{"compound": "•N≡Al3 dangling bond with an added F, near the interface of Al2O3 on Al0.25Ga0.75N(0001)", "system": "depth 1.3 Å in the Al0.25Ga0.75N, N-polar (000-1) face against Al2O3, interface 2", "method": "r²SCAN", "remark": "one site in one model; the site was built around H, so may be tight; a lower structure may be missing; not checked against measurements", "energy gain on capture of a free F atom (positive if bound) without change of the charge state 0 [eV]": 2.41, "Eb vs. free F atom (EF = EV of Al0.25Ga0.75N, positive when bound) [eV]": 2.26}
{"compound": "a Ge dangling bond (backed by two Si and one Ge) with added F near the interface of SiO2 on relaxed Si0.75Ge0.25(001)", "system": "0.9 Å into the Si0.75Ge0.25 from interface 1", "method": "HISS", "remark": "one site in one model; the site was built around H, so may be tight; a lower structure may be missing; not checked against measurements", "energy gain on capture of a free F atom (positive if bound) without change of the charge state 0 [eV]": 4.93, "Eb vs. free F atom (EF = EV of Si0.75Ge0.25, positive when bound) [eV]": 4.93, "energy gain on capture of a neutral F atom from vacuum (Fermi level at the centre of the Si0.75Ge0.25 gap, positive if exothermic) [eV]": 4.93, "binding energy relative to an isolated F atom with the Fermi level at the conduction band minimum of Si0.75Ge0.25 (positive = bound) [eV]": 4.45}
{"compound": "an O vacancy with added F near the interface of amorphous Al2O3 on monolayer WSe2", "system": "1.7 Å into the amorphous Al2O3 from interface 1", "method": "HISS", "remark": "one site in one model; not checked against measurements", "energy gain on capture of a free F atom (positive if bound) without change of the charge state +1 [eV]": 7.11, "binding energy (positive if bound) relative to a free F atom, Fermi level at mid-gap of monolayer WSe2 [eV]": 6.15}
{"compound": "an N vacancy with added F near the interface of Si2N2O on Si(001)", "system": "0.2 Å into the Si from interface 1", "method": "r²SCAN", "remark": "one site in one model; not checked against measurements", "energy gain on capture of a free F atom (positive if bound) without change of the charge state 0 [eV]": 5.21, "energy gain on capture of a free F atom (positive if bound) without change of the charge state -1 [eV]": 4.28, "E_bind (isolated F atom reference, EF = EV + Eg/2 of Si, > 0 if bound) [eV]": 5.21, "binding energy relative to an isolated F atom with the Fermi level at the Si conduction band minimum (positive = bound) [eV]": 4.98}
{"compound": "normal Si-Si bond with added fluorine near the Si(001)/SiO2 interface in model 2", "system": "Si side of interface 1, d = 1.9 Å", "method": "r²SCAN", "remark": "one site in one model; the passivant doesn't stay bonded at the defect; the defect moves or rebonds away from this site; its rebonding leaves an atom further out short of a bond; not checked against measurements", "binding energy relative to an isolated F atom with the Fermi level at the Si conduction band minimum (positive = bound) [eV]": 4.10}
{"compound": "O vacancy with added F near the interface of amorphous Al2O3 on β-Ga2O3(-201)", "system": "0.7 Å from interface 2 on the amorphous Al2O3 side", "method": "HISS", "remark": "one site in one model; a lower structure may be missing; not checked against measurements", "binding energy (positive if bound) relative to a free F atom (Fermi level at the VBM of β-Ga2O3) [eV]": 1.84, "binding energy (positive if bound) relative to a free F atom (Fermi level at mid-gap of β-Ga2O3) [eV]": 4.52}
{"compound": "interfacial N dangling bond backed by three Ga, with F added, in SiO2 on the polar faces of GaN", "system": "depth 1.0 Å in the GaN, N-polar (000-1) face against SiO2, interface 2", "method": "HISS", "remark": "one site in one model; the site was built around H, so may be tight; a lower structure may be missing; not checked against measurements", "energy gain on capture of a free F atom (positive if bound) without change of the charge state 0 [eV]": 1.93, "Eb vs. free F atom (EF = EV of GaN, positive when bound) [eV]": 1.93}
{"compound": "a Ge dangling bond (backed by three O) with added F near the interface of GeO2 on Ge(111)", "system": "5.9 Å into the amorphous GeO2 from interface 2", "method": "r²SCAN", "remark": "one site in one model; its depth differs with its charge; the site was built around H, so may be tight; a lower structure may be missing; not checked against measurements", "E_bind (isolated F atom reference, EF = E_VBM(Ge), > 0 if bound) [eV]": 5.18, "E_bind (isolated F atom reference, EF = EV + Eg/2 of Ge, > 0 if bound) [eV]": 5.31}
{"compound": "•N≡Ga2Al dangling bond with an added F, near the interface of Si3N4 on polar-face Al0.25Ga0.75N", "system": "depth 1.1 Å in the Al0.25Ga0.75N, N-polar (000-1) face against Si3N4, interface 2", "method": "r²SCAN", "remark": "one site in one model; the site was built around H, so may be tight; a lower structure may be missing; a nearby site is lower; a lower state of another sort isn't counted; not checked against measurements", "energy gain on capture of a free F atom (positive if bound) without change of the charge state 0 [eV]": 2.64, "Eb vs. free F atom (EF = EV of Al0.25Ga0.75N, positive when bound) [eV]": 2.64}